Calculated properties

gas-phase dissociation AsCl2(NEt2)⁻ → AsCl(NEt2)⁻ + Cl / ωB97M-V//ωB97X-D3(BJ) (remark: not checked against measurements) / energy of dissociation at 0 K 3.24 eV
gas-phase dissociation TaMeCl⁺ → TaCl⁺ + CH3 / ωB97M-V//ωB97X-D3(BJ) (remark: not checked against measurements) / energy of dissociation at 0 K 3.52 eV
the gas-phase dissociation AsCl2Br⁺ → AsClBr + Cl⁺ / ωB97M-V//ωB97X-D3(BJ) (remark: not checked against measurements) / energy of dissociation at 0 K 5.97 eV
gas-phase bond cleavage in SiFClBr⁻ yielding SiFBr + Cl⁻ / ωB97M-V//ωB97X-D3(BJ) (remark: not checked against measurements) / energy of dissociation at 0 K 2.06 eV
the gas-phase dissociation ZrHCl3⁺ (rearranged) → ZrHCl2 + Cl⁺ / ωB97M-V//ωB97X-D3(BJ) (remark: not checked against measurements) / energy of dissociation at 0 K 8.21 eV
removal of one neutral oxygen atom from gaseous AsO2Cl⁻ to leave AsOCl⁻ / ωB97M-V//ωB97X-D3(BJ) (remark: not checked against measurements) / energy of dissociation at 0 K 4.00 eV
gas-phase bond cleavage in WH2F⁻ yielding WHF + H⁻ / ωB97M-V//ωB97X-D3(BJ) (remark: not checked against measurements) / energy of dissociation at 0 K 3.31 eV
removal of one neutral hydrogen atom from BHBr⁺ in vacuum to leave BBr⁺ / ωB97M-V//ωB97X-D3(BJ) (remark: not checked against measurements) / energy of dissociation at 0 K 5.03 eV
the gas-phase dissociation Ga(allyl)Me2⁺ → Ga(allyl)Me + CH3⁺ / ωB97M-V//ωB97X-D3(BJ) (remark: not checked against measurements) / energy of dissociation at 0 K 5.40 eV
removal of one neutral fluorine atom from gaseous SiF3Cl⁻ to leave SiF2Cl⁻ / ωB97M-V//ωB97X-D3(BJ) (remark: not checked against measurements) / energy of dissociation at 0 K 4.23 eV
gas-phase dissociation Mo(SiMe3)F5⁺ (rearranged) → MoF5⁺ + SiMe3 / ωB97M-V//ωB97X-D3(BJ) (remark: not checked against measurements) / energy of dissociation at 0 K 5.58 eV
removal of one neutral oxygen atom from gaseous TaO2I⁻ to leave TaOI⁻ / ωB97M-V//ωB97X-D3(BJ) (remark: not checked against measurements) / energy of dissociation at 0 K 7.76 eV